First-principles data

We ran r2SCAN meta-GGA on HfTa3C2 (P-3m1) and found that its net magnetization is 0.0 μB/atom.
We ran r2SCAN meta-GGA on ZnBeO2 (I-42d) and found that its net magnetization is 0.0 μB/atom.
When Na2LiAu4 (R-3m) is calculated with r2SCAN meta-GGA, the net magnetization is 0.0 μB/atom.
We ran r2SCAN meta-GGA on Ti4BeN2 (Cmcm) and found that its net magnetization is 0.0 μB/atom.
We ran r2SCAN meta-GGA on orthorhombic MnMoV₂B₄ (Pmm2, #25) and found that its net magnetization is 0.0 μB/atom.
We ran r2SCAN meta-GGA on rhombohedral VAs₆O₁₂ (R3̄, #148) and found that its net magnetization is 0.0 μB/atom.
We ran r2SCAN+rVV10 on monoclinic SrBa₂Sb₂ (P2₁/c, #14) and found that its net magnetization is 0.0 μB/atom.
We ran r2SCAN meta-GGA on monoclinic Rh₂BaSi₉ (C2/c, #15) and found that its net magnetization is 0.0 μB/atom.
When monoclinic PtPdGe₂ (P2₁/m, #11) is calculated with r2SCAN meta-GGA, the net magnetization is 0.0 μB/atom.
When Na4PbSi2Se6 (C2) is calculated with r2SCAN+rVV10, the net magnetization is 0.0 μB/atom.
When cubic GaHfCu₂ (Fm3̄m, #225) is calculated with r2SCAN meta-GGA, the net magnetization is 0.0 μB/atom.
When orthorhombic CaSi₂O₅ (Pbam, #55) is calculated with HSE06 hybrid DFT, the net magnetization is 0.0 μB/atom.
When α-quartz beryllium difluoride (P3₁21, #152) is calculated with r2SCAN+U, the net magnetization is 0.0 μB/atom.
When delafossite silver indium oxide (R3̄m, #166) is calculated with r2SCAN meta-GGA, the net magnetization is 0.0 μB/atom.
We ran r2SCAN meta-GGA on orthorhombic Sc₂GeSe (Cmcm, #63) and found that its net magnetization is 0.0 μB/atom.
When HfTi2C2 (R-3m) is calculated with r2SCAN meta-GGA, the net magnetization is 0.0 μB/atom.
We ran r2SCAN meta-GGA on rhombohedral Fe₆VGe (R3̄m, #166) and found that its net magnetization is 1.7 μB/atom.
We ran r2SCAN meta-GGA on BaY2F8 (C2/m) and found that its net magnetization is 0.0 μB/atom.
When cubic Laves phase SrPd2 (Fd-3m) is calculated with r2SCAN meta-GGA, the net magnetization is 0.0 μB/atom.
When monoclinic Nb₂Te₂S (P2₁/m, #11) is calculated with r2SCAN meta-GGA, the net magnetization is 0.0 μB/atom.
When LaPtAl3 (I4mm) is calculated with r2SCAN meta-GGA, the net magnetization is 0.0 μB/atom.
We ran r2SCAN meta-GGA on tetragonal AuNaGe₃ (I4mm, #107) and found that its net magnetization is 0.0 μB/atom.
When triclinic Ta₇P₁₆O₅₆ (P1̄, #2) is calculated with r2SCAN meta-GGA (remark: the magnetic order is undecided), the net magnetization is 0.0 μB/atom.
We ran r2SCAN meta-GGA on GaAl2C (P63/mmc) and found that its net magnetization is 0.0 μB/atom.